trigonal HgSbP in P3m1, trigonal by DFT-LDA => DOS within ~0.4 eV of EF 0.182 states/eV per atom
NbVW in I4mm, on the lattice of VCrW by optB86b-vdW => DOS within ~0.2 eV of EF 0.763 states/eV per atom, average electron speed at the Fermi level 5.893 10⁵ m/s
trigonal ZrWAlC in P-3m1, trigonal by MACE-MPA-0 (machine-learned potential) => G_Hill 75.29 GPa, E_VRH 190.8 GPa, elastic constant C11 223.9 GPa, elastic constant C12 93.00 GPa, elastic constant C13 92.22 GPa, elastic constant C33 228.2 GPa
trigonal AlIn5P6 in P-31m, trigonal by r²SCAN => mean atomic volume 20.3 A^3/atom